Simulation summary

| Compound | System | Method | Remark | Initial-state component of the Ti 2p3/2 binding energy shift with respect to the substrate line [eV] |
|---|---|---|---|---|
| hydroxylated anatase TiO2(001) surface (4.7 terminal OH/nm²) | surface Ti atom (bonded to 5 O, and to N of the adsorbate; 1.5 Å below the adsorbate-free surface's top heavy atom; one of 2 alike) beside the adsorbed product of the step O-H* + Zr(NMe2)4 → O-Zr(NMe2)3* + HNMe2, coverage 0.78 × 10¹⁴ cm⁻² | r²SCAN ΔSCF on r²SCAN+rVV10 geometries | its lab check passed, but had no case like this; the real surface's full reconstruction is left out; the product may have lower forms; less sure for a transition metal in a compound | -0.29 |